Task: estimate the HSE06@PBE result for a 2D sheet of monoclinic Bi2Sb2Se3Te3 in Pm (2 monolayers) (remark: doubtful).
Answer: electron affinity 4.2 eV

Task: estimate the GGA-PBEsol result for the (010) monoclinic ordered Hf0.5Zr0.5O2 surface in Pc (15.1 Å thick film).
Answer: electron affinity 3.6 eV

Task: estimate the GGA-PBEsol result for a sheet of ZrSnS4.
Answer: electron affinity 6.3 eV

Q: What does HSE06@PBE give for a 2D sheet of ordered AlTe0.5Se0.5 (remark: doubtful)?
A: The electron affinity is 3.3 eV.

Q: What does PBE0@PBE give for the (110) surface of tetragonal sodium carbide (NaC) in I41/acd (11.8 Å thick film)?
A: The electron affinity is 1.1 eV.

When In2O3 (Ia-3) is measured, the electron affinity is 4.5 eV.
Task: estimate the revPBE+D3(BJ) result for the (0001) corundum-type indium oxide surface in R-3c (12.1 Å thick film).
Answer: electron affinity 4.9 eV

When SiO2 (amorphous) is measured, the electron affinity is 0.9 eV (298 K).
Task: estimate the GGA-PBEsol result for the (100) surface of stishovite (silica) in P42/mnm (8.4 Å thick film).
Answer: electron affinity 4.0 eV

Task: estimate the PBE0@PBE result for the (11-20) surface of ZnSiN2 in P3m1 (4.6 Å film).
Answer: electron affinity 3.7 eV

Q: What does GGA-PBE give for the (11-20) surface of InGaNAs in P3m1 (5.6 Å film)?
A: The electron affinity is 4.6 eV.

Q: What does DFT-LDA give for the (11-20) trigonal ordered Hg0.5Zn0.5Se surface in P3m1 (4.1 Å thick film)?
A: The electron affinity is 4.1 eV.

Task: estimate the GGA-PBEsol result for the (11-20) rhombohedral Pb3CdTe4 surface in R-3m (9.0 Å thick film).
Answer: electron affinity 4.0 eV

Task: estimate the r2SCAN+SOC result for the (100) monoclinic YAl2N3 surface in P21/m (16.7 Å thick film).
Answer: electron affinity 2.8 eV

Task: estimate the HSE result for a 2D sheet of Sn4S3O.
Answer: electron affinity 3.1 eV

Task: estimate the GGA-PBE result for a sheet of ZrSe2.
Answer: electron affinity 5.1 eV

Task: estimate the HSE06+D3(BJ) result for the (11-20) trigonal InGaPSb surface in P3m1 (8.4 Å thick film).
Answer: electron affinity 3.6 eV

Q: What does GGA-PBEsol give for the (11-20) rhombohedral Ga3AlPAs3 surface in R3m (6.0 Å thick film)?
A: The electron affinity is 5.0 eV.

Q: What does r2SCAN+rVV10 give for a 2D sheet of monoclinic nickel phosphorus trisulfide (NiPS3) in C2/m (1-layer-thick film) (remark: not the ground state)?
A: The electron affinity is 4.9 eV.

Q: What does DFT-LDA give for a sheet of 4H-PbI2 in P63mc (1 layer)?
A: The electron affinity is 3.8 eV.

Task: estimate the GGA-PBE result for the (100) orthorhombic ordered Si0.5Sn0.5 surface in Pmm2 (d_slab = 10.7 Å, hydrogen termination).
Answer: electron affinity 3.7 eV

Q: What does RPBE+D3 give for a 2D sheet of monoclinic SnSSe in C2/m (1-layer-thick film)?
A: The electron affinity is 5.0 eV.

Q: What does r2SCAN+rVV10 give for the (010) monoclinic SnGeSb2Te5 surface in Cm (6.1 Å thick film)?
A: The electron affinity is 3.7 eV.

Task: estimate the GGA-PBEsol result for the (101) surface of argutite (germanium dioxide) (7.2 Å thick film).
Answer: electron affinity 6.2 eV

Q: What does DFT-LDA give for a sheet of BiSbSeTe2 in C2/m (2 layers)?
A: The electron affinity is 4.7 eV.

Task: estimate the HSEsol result for a 2D sheet of orthorhombic antimony telluride (Sb2Te3) in Pnma (1-layer-thick film).
Answer: electron affinity 4.0 eV